Compound & System & Functional & Remark & Result \\
\hline
oxygen vacancy near the a-Al$_2$O$_3$/a-SiO$_2$ interface & 4.7 Å into the amorphous SiO2 from interface 1, at a site bonded to 2 Si & HSE06 & one site in one model; a metastable level; a lower state of another sort isn't counted; this method missed its lab check & ε(+1/0) − E$_{VBM}$, a-SiO$_2$ 1.27 eV; thermodynamic transition level (+1/0), energy below the conduction band minimum of amorphous SiO$_2$ 6.21 eV \\
interstitial H atom close to the interface between SiO$_2$ and 4H-SiC(1$\bar{1}$00) & 1.8 Å into the amorphous SiO2 from interface 1, bonded to 1 O at charge +1, bonded to 1 O at charge -1 & HSE06 & one site in one model; the H stays a proton, with its electrons on the stack's own atoms; this method missed its lab check & ε(0/-1) − E$_{VBM}$, a-SiO$_2$ 3.81 eV; thermodynamic transition level (0/-1), energy below the conduction band minimum of amorphous SiO$_2$ 3.66 eV \\
silicon monovacancy near the interface of SiO$_2$ with the (110) face of silicon & 6.7 Å into the Si from interface 1, at a site bonded to 4 Si & HSE06 & one site in one model; this method missed its lab check & ε(0/-1) − E$_{VBM}$, a-SiO$_2$ 4.22 eV; thermodynamic transition level (0/-1), energy below the conduction band minimum of amorphous SiO$_2$ 3.25 eV \\
vacant O site near the interface of orthorhombic-phase Hf$_{0.5}$Zr$_{0.5}$O$_2$(100) on amorphous SiO$_2$ & 3.3 Å into the amorphous SiO2 from interface 2, at a site bonded to 2 Si & HSE06 & one site in one model; a metastable level; this method missed its lab check & ε(+1/0) − E$_{VBM}$, a-SiO$_2$ 1.33 eV; thermodynamic transition level (+1/0), energy below the conduction band minimum of amorphous SiO$_2$ 6.14 eV \\
vacant N site near the interface of SiO$_2$ on both polar faces of GaN & 1.3 Å into the GaN from interface 1, the Ga face, (0001), of GaN against SiO2, at a site bonded to 4 Ga & HSE06 & one site in one model; one charge is only metastable; the defect moves or rebonds away from this site; includes a wider rearrangement of the stack; this method missed its lab check & ε(-1/-3) − E$_{VBM}$, a-SiO$_2$ 5.31 eV; thermodynamic transition level (-1/-3), energy below the conduction band minimum of amorphous SiO$_2$ 2.16 eV \\
O vacancy near the interface of the (001) face of monoclinic HfO$_2$ on amorphous SiO$_2$ & 1.5 Å into the monoclinic HfO2 from interface 1, at a site bonded to 3 Hf & HSE06 & one site in one model; this method missed its lab check & ε(+1/0) − E$_{VBM}$, a-SiO$_2$ 4.53 eV; thermodynamic transition level (+1/0), energy below the conduction band minimum of amorphous SiO$_2$ 2.94 eV; defect level (0/-1) measured from the valence band edge of monoclinic HfO$_2$ 5.43 eV; E$_{CBM}$(monoclinic HfO$_2$) − ε(0/-1) 0.25 eV; ε(0/-1) − E$_{VBM}$, a-SiO$_2$ 5.98 eV; thermodynamic transition level (0/-1), energy below the conduction band minimum of amorphous SiO$_2$ 1.49 eV \\
O vacancy near the interface of the (001) face of monoclinic ZrO$_2$ on amorphous SiO$_2$ & 5.9 Å into the monoclinic ZrO2 from interface 1, at a site bonded to 3 Zr & HSE06 & one site in one model; this method missed its lab check & ε(+1/0) − E$_{VBM}$, a-SiO$_2$ 4.62 eV; thermodynamic transition level (+1/0), energy below the conduction band minimum of amorphous SiO$_2$ 2.86 eV; defect level (0/-1) measured from the valence band edge of monoclinic ZrO$_2$ 5.04 eV; E$_{CBM}$(monoclinic ZrO$_2$) − ε(0/-1) 0.16 eV; ε(0/-1) − E$_{VBM}$, a-SiO$_2$ 5.60 eV; thermodynamic transition level (0/-1), energy below the conduction band minimum of amorphous SiO$_2$ 1.87 eV \\